ZnHg2MgSe4 (I-42m, #121) was studied in r²SCAN+rVV10, where its shear modulus equals 16 GPa and its Young's modulus equals 45 GPa.
Within r2SCAN meta-GGA, Be4ZnTe5 (I-4, #82) is found to have a magnetic moment of 0.00 μB/atom.
Within rev-vdW-DF2, Hf3C (Immm, #71) is found to have a formation energy of -0.44 eV/atom.
Hf5Ga2In2O16 (C2/m, #12) was studied in HSE06 hybrid DFT, where its computed least direct gap equals 5.00 eV.
Within HSE06 hybrid DFT, TiAlCaN3 (P2_1, #4) is found to have a magnetic moment of 0.00 μB/atom.
Within r²SCAN+rVV10, InGeTe2 (P2_1/c, #14) is found to have a shear modulus of 7 GPa and a Young's modulus of 19 GPa.
InNaS2 (R-3m, #166) was studied in r2SCAN meta-GGA, where its static dielectric constant equals 13.7.
Within r2SCAN meta-GGA, In2GaAlP4 (I-42m) is found to have a bulk modulus of 78 GPa.
W3O13P2 (Pnma, #62) was studied in r²SCAN+rVV10, where its largest atomic moment equals 0.14 μB, its magnetisation equals 0.03 T, its size of the spin polarisation at Fermi level equals 36 % and its lead of parallel spins over the best other order equals 5 meV per magnetic atom.
Ga2SrAs2(21-30) (P6_3/mmc, #194) was studied in r2SCAN meta-GGA, where its surface energy equals 0.76 J/m2.
Within r2SCAN meta-GGA, Na9Be3B11O24 (R3, #146) is found to have a density of 2.26 g/cm³, an energy above competing phases of 81 meV/atom and a cohesive energy of 5.81 eV/atom.
CuCsTeSe3 (P2_13, #198) was studied in r2SCAN meta-GGA, where its bulk modulus equals 10 GPa.